First-principles data

- Zr2MnAl3 (space group P63/mmc): r²SCAN zirconium electric field gradient (V_zz) 1.27 ×10²¹ V/m², asymmetry parameter η of the Zr EFG tensor 0.04, Zr NQCC (absolute value) 5.41 MHz, highest-frequency Zr NQR line 1.62 MHz, manganese electric field gradient (V_zz) 1.05 ×10²¹ V/m², asymmetry parameter η of the Mn EFG tensor 0.76
- monoclinic NbV₈Al₂ (space group C2/m): r²SCAN niobium electric field gradient (V_zz) -6.33 ×10²¹ V/m², asymmetry parameter η of the Nb EFG tensor 0.14, Nb NQCC (absolute value) 49.0 MHz, highest-frequency Nb NQR line 8.15 MHz, aluminum electric field gradient (V_zz) -1.33 ×10²¹ V/m², asymmetry parameter η of the Al EFG tensor 0.29
- rhombohedral Bi₂AsSe (space group R3̄m): r²SCAN+rVV10 bismuth electric field gradient (V_zz) 11.3 ×10²¹ V/m², asymmetry parameter η of the Bi EFG tensor 0.00, Bi NQCC (absolute value) 115 MHz, highest-frequency Bi NQR line 19.2 MHz, arsenic electric field gradient (V_zz) 4.09 ×10²¹ V/m², asymmetry parameter η of the As EFG tensor 0.00
- tetragonal La₅Pd₂Sn (space group I4/mcm): r²SCAN palladium electric field gradient (V_zz) -5.16 ×10²¹ V/m², asymmetry parameter η of the Pd EFG tensor 0.08, Pd NQCC (absolute value) 82.3 MHz, highest-frequency Pd NQR line 24.7 MHz, tin electric field gradient (V_zz) -3.53 ×10²¹ V/m², asymmetry parameter η of the Sn EFG tensor 0.00
- tetragonal Pu₂SbTe (space group P4/mmm): r²SCAN+rVV10 antimony electric field gradient (V_zz) 1.21 ×10²¹ V/m², asymmetry parameter η of the Sb EFG tensor 0.00, Sb NQCC (absolute value) 15.9 MHz, highest-frequency Sb NQR line 4.78 MHz, tellurium electric field gradient (V_zz) -1.55 ×10²¹ V/m², asymmetry parameter η of the Te EFG tensor 0.00
- tetragonal Y₂ZnGa₂ (space group P4/mbm): r²SCAN yttrium electric field gradient (V_zz) -5.71 ×10²¹ V/m², asymmetry parameter η of the Y EFG tensor 0.50, zinc electric field gradient (V_zz) -0.39 ×10²¹ V/m², asymmetry parameter η of the Zn EFG tensor 0.00, Zn NQCC (absolute value) 1.16 MHz, highest-frequency Zn NQR line 0.348 MHz
- Fr2SnO3 (space group Cmcm): r²SCAN francium electric field gradient (V_zz) -13.4 ×10²¹ V/m², asymmetry parameter η of the Fr EFG tensor 0.03, tin electric field gradient (V_zz) 6.32 ×10²¹ V/m², asymmetry parameter η of the Sn EFG tensor 0.92
- tetragonal V₃Fe (space group P4/mmm): r²SCAN iron electric field gradient (V_zz) -3.19 ×10²¹ V/m², asymmetry parameter η of the Fe EFG tensor 0.00
- LaMgPt (space group Pnma): r²SCAN lanthanum electric field gradient (V_zz) 6.08 ×10²¹ V/m², asymmetry parameter η of the La EFG tensor 0.64, La NQCC (absolute value) 30.3 MHz, highest-frequency La NQR line 6.21 MHz, magnesium electric field gradient (V_zz) -0.42 ×10²¹ V/m², asymmetry parameter η of the Mg EFG tensor 0.01
- monoclinic K₂Ca₂NpO₆ (space group C2/m): r²SCAN+U potassium electric field gradient (V_zz) -3.16 ×10²¹ V/m², asymmetry parameter η of the K EFG tensor 0.34, K NQCC (absolute value) 4.61 MHz, highest-frequency K NQR line 2.35 MHz, calcium electric field gradient (V_zz) 3.33 ×10²¹ V/m², asymmetry parameter η of the Ca EFG tensor 0.05
- hexagonal NdZnTl (space group P6₃/mmc): r²SCAN zinc electric field gradient (V_zz) 5.89 ×10²¹ V/m², asymmetry parameter η of the Zn EFG tensor 0.00, Zn NQCC (absolute value) 17.4 MHz, highest-frequency Zn NQR line 5.21 MHz, thallium electric field gradient (V_zz) 11.6 ×10²¹ V/m², asymmetry parameter η of the Tl EFG tensor 0.00
- tetragonal V₂NiRh (space group I4/mmm): r²SCAN vanadium electric field gradient (V_zz) 1.10 ×10²¹ V/m², asymmetry parameter η of the V EFG tensor 0.00, V NQCC (absolute value) 1.39 MHz, highest-frequency V NQR line 0.297 MHz, nickel electric field gradient (V_zz) 0.83 ×10²¹ V/m², asymmetry parameter η of the Ni EFG tensor 0.00